DFT results

formula, space group, system, functional, remark, result
HgIn2PbBr4, "C2/m, no. 12", -, DFT (r2SCAN), -, volume 33.5 Å³/atom
Hg4ZnSe2Te3, Cm, "neutral Hg vacancy (site 2 of 4), 30-atom cell, from the pure elements", DFT (r2SCAN), -, formation energy 1.17 eV
Sc8Ir4ZnIn, "C2/m, no. 12", -, DFT (r2SCAN), -, volume 19.6 Å³/atom
Ca2MgS3 (10-10), "P-3m1, no. 164", t_film = 10.1 Å, DFT (LDA), -, ionization potential 5.26 eV
Cd5STe4 (100), "Imm2, no. 44", t_film = 9.0 Å, DFT-PBEsol, -, calculated smallest direct gap 1.477 eV
CsAgTeS3 (001), "P2_1/c, no. 14", t_film = 4.1 Å, hybrid DFT (HSE06), -, ionization potential 4.90 eV
SrMgPd2Ga, "I-4m2, no. 119", -, hybrid DFT (HSE06), doubtful: it includes the strain energy of another functional's geometry, formation energy -0.73 eV/atom
cubic Rb3Bi (110), "Fm-3m, no. 225", t_film = 9.5 Å, AM05, -, surface energy 0.29 J/m2
BaSrMg4, F-43m, "neutral Ba interstitial, 24-atom cell", M06-SX, -, density of states within about 0.4 eV of the Fermi level 0.537 states/eV per atom
Cs4KAu5 (110), "P4/mmm, no. 123", t_film = 5.9 Å, WC, -, calculated band gap 0.65 eV
Ta2Nb4CN5, C2/m, "(100) surface, 5.6 Å film", DFT (r2SCAN), -, work function 3.43 eV
HfNb2Sn (010), "P2_1/m, no. 11", t_film = 5.4 Å, DFT-PBEsol, -, surface energy 2.12 J/m2
kesterite-type copper zinc tin sulphide, -, "Mn_Zn defect, 1/4 substitution", DFT (r2SCAN), -, calculated widest gap near the Fermi level 0.429 eV; calculated gap between filled and empty levels 0.429 eV
InGaN2, -, "(100)-oriented slab, t_film ≈ 8 Å, surface ∥ parent {11-20}_hex, Sc replacing the outermost In", HISS, -, ionization potential 5.43 eV
NbSi3C4, "Pm, no. 6", "P_C defect (site 1 of 8), 1/16 substitution", PET-OMat-S (machine-learned potential), -, substitution energy 1.24 eV
LuCuSi, "P6_3/mmc, no. 194", "Y_Lu defect, 1/8 substitution", DFT-PBEsol, -, substitution energy -0.12 eV
Ni2CuAl, I-4m2, "Co substituting for Ni (site 1 of 2), 1 in 16", OFR2, doubtful: it includes the strain energy of another functional's geometry, substitution energy 0.53 eV
Sn2InSbSe5, "P2_1, no. 4", "Al_Sn defect (2-fold site), 1/8 substitution", r2SCAN+rVV10, -, lattice constant a 4.103 Å; lattice constant b 13.18 Å; lattice constant c 9.351 Å; mean distance from the doped site to its 2 nearest neighbours 2.400 Å; change in volume per atom 0.892 %
D03 Fe3Ge, -, "Ni_Ge defect, 1/8 substitution", OFR2, -, density of states within about 0.4 eV of the Fermi level 0.923 states/eV per atom; spin polarisation near the Fermi level -42.26 %; net spin moment of the cell 53.43 μB; largest spin moment on one atom 2.550 μB
Ga3AlP2Sb2 (11-20), "P3m1, no. 156", t_film = 6.1 Å, hybrid DFT (HSE06), -, calculated band gap 1.03 eV
K2NaGaAs2, -, "(010)-oriented slab, approximately 7 Å thick", DFT-PBEsol, -, electron affinity 1.43 eV
Nb2WRuO8 (010), "Cmmm, no. 65", t_film = 3.4 Å, DFT (r2SCAN), -, surface energy 1.19 J/m2
Fr4AuCl3, Cmmm, "neutral Au interstitial, 32-atom cell, from the pure elements", DFT-PBEsol, -, formation energy 1.52 eV
TaNbWMo, "F-43m, no. 216", "V_Mo⁰ defect, periodic cell with 32 atoms", DFT-PBEsol, -, density of states within about 0.4 eV of the Fermi level 0.748 states/eV per atom